According to DFT (PBE), CuFeCr4S8 in F-43m has an enthalpy of formation of -0.66 eV atom⁻¹. At the DFT (PBE) level, Ba2BiNbO6 in R3 (no spin) shows an enthalpy of formation of -2.46 eV atom⁻¹. According to r²SCAN+U, As₂F₁₃Mn₂Rb₃ in C2/m has an enthalpy of formation of -2.73 eV atom⁻¹. At the HSE06 hybrid DFT level, B₂NaO₆Ta in Pmn2₁ shows an enthalpy of formation of -2.62 eV atom⁻¹. According to DFT (PBE), the zirconium niobium antimonide Zr₂Nb₃Sb₃ in P6₃/mcm has an enthalpy of formation of -0.23 eV atom⁻¹. According to r²SCAN+rVV10, CsSbSe₃Sn in Cm has an enthalpy of formation of -0.68 eV atom⁻¹. According to r2SCAN meta-GGA, MnCr₂S₄ (manganese thiochromite) in C2/m has an enthalpy of formation of -1.08 eV atom⁻¹. At the r²SCAN+U level, TlMnCl3 in Pnma shows an enthalpy of formation of -1.48 eV atom⁻¹. At the r²SCAN+rVV10 level, CoCuO₅SrY in P4mm shows an enthalpy of formation of -2.35 eV atom⁻¹. At the r²SCAN+rVV10 level, PbICl in F-43m shows an enthalpy of formation of -0.98 eV atom⁻¹. According to r2SCAN meta-GGA, MnIr3Pt2Cu2 in P4/mmm has an enthalpy of formation of -0.20 eV atom⁻¹. At the r²SCAN+rVV10 level, Cs₃(OH)₃·2H₂O in Cm shows an enthalpy of formation of -1.35 eV atom⁻¹. At the r2SCAN meta-GGA level, the lithium titanium oxide Li₆TiO₅ in I4mm shows an enthalpy of formation of -2.41 eV atom⁻¹. At the r²SCAN+D4 level, SCl3F3 in I-4 shows an enthalpy of formation of -1.03 eV atom⁻¹. At the HSE06 hybrid DFT level, the lithium chromium sulfide LiCrS in F4̄3m shows an enthalpy of formation of -0.87 eV atom⁻¹. At the r2SCAN meta-GGA level, CNTaW in Pmm2 shows an enthalpy of formation of -0.72 eV atom⁻¹. At the r²SCAN+U level, the lead tungsten technetium oxide Pb₃W₂Tc₂O₁₃ in P1 shows an enthalpy of formation of -1.81 eV atom⁻¹. At the r2SCAN meta-GGA level, Ca3Ir in P42/mnm shows an enthalpy of formation of -0.23 eV atom⁻¹. At the r²SCAN+rVV10 level, the calcium lead iron oxide CaPbFe₂O₆ in C2/m shows an enthalpy of formation of -1.71 eV atom⁻¹. According to DFT (PBE), the lanthanum molybdenum oxide La₂MoO₅ in I4/m has an enthalpy of formation of -2.89 eV atom⁻¹. According to r²SCAN+rVV10, AgCrOF2 in I4/mcm has an enthalpy of formation of -2.00 eV atom⁻¹. According to r2SCAN meta-GGA, the rubidium lithium manganese oxide RbLiMnO₂ in P3m1 has an enthalpy of formation of -1.71 eV atom⁻¹. According to r2SCAN meta-GGA, the lanthanum neodymium tantalum oxide LaNd₂Ta₃O₁₂ in Cmc2₁ has an enthalpy of formation of -3.48 eV atom⁻¹. At the r2SCAN meta-GGA level, the Lu-Y-Ni compound LuYNi₂ in Pmc2₁ shows an enthalpy of formation of -0.41 eV atom⁻¹.